Computed values

otherwise H-covered Si(001)-2×1, with one As atom just under the site, reaction SiHCl3(g) → SiHCl2* + Cl* (dissociative adsorption) at the two atoms of one dimer (bare Si and bare Si), 2.36 nm² cell by RPBE//r²SCAN+rVV10 (remark: r2SCAN+rVV10 missed its lab check on barriers) -> activation energy from the adsorbed state 0.51 eV, E$_{TS}$ − E(separated reactants) 0.78 eV, barrier for the reverse reaction 1.53 eV, ΔE‡_overall, largest rise from any state to a subsequent one 0.78 eV
gaseous Mn(iPr-amd)2, iPr-amd: N,N'-diisopropylacetamidinato by ωB97M-V//PBE0-D3(BJ) -> ground-state 2S+1 6